When bcc W(110) with 7.9 H atoms per nm², deposited at random and annealed (mean of 2 samples, 114 Å² surface cell) is calculated with LAK + Boltzmann transport (remark: the same calculation in r2SCAN missed its lab check), the complement of the specularity parameter, 1 - p (0 for specular scattering) is 0.205, the dρ/d(1/t) per surface in the thick-film limit, averaged over transport directions is 3.35 μΩ cm nm, the dρ/d(1/t) per surface in the thick-film limit, J ∥ [001] is 3.76 μΩ cm nm and the dρ/d(1/t) per surface in the thick-film limit, J ∥ [1-10] is 2.95 μΩ cm nm.
We ran PBEsol + Boltzmann transport on Al-terminated CsCl-type NiAl(111) with 7.8 O atoms per nm², deposited at random and annealed (configurational average (2 samples), supercell area A = 128 Å²) (remark: the same calculation in r2SCAN missed its lab check on pure metals) and found that its complement of the specularity parameter, 1 - p (0 for specular scattering) is 0.905 and its excess resistivity × film thickness per surface, thick-film limit is 14.16 μΩ cm nm.
We ran LAK + Boltzmann transport on bcc Mo(100) roughened by a two-layer-high mound of about one monolayer of its own atoms (in-plane cell area 159 Å²) (remark: the same calculation in r2SCAN missed its lab check; the bare face reconstructs in this cell) and found that its complement of the specularity parameter, 1 - p (0 for specular scattering) is 0.893 and its excess resistivity × film thickness per surface, thick-film limit is 12.01 μΩ cm nm.